Calculated properties

crystal  symmetry  case  theory  average nearest-neighbor distance ⟨d_NN⟩ [Å]  film thickness measured between the outermost atomic centers [Å]  smallest interatomic separation [Å]
cubic O6Ra2TaTl(110) surface  Fm-3m  film thickness 6.0 Å  hybrid DFT (HSE06)  2.148  5.296  1.827
tetragonal IrPtSn4(101) surface  P4/mmm  film thickness 7.4 Å  DFT (r2SCAN)  2.734  5.502  2.702
ZrNiSi  Imm2  (100) surface, 5.9 Å film  DFT (r2SCAN)  2.423  4.099  2.238
MgAl2GeN4  I-42m  (100) surface, 6.8 Å film  DFT (r2SCAN)  1.830  6.575  1.746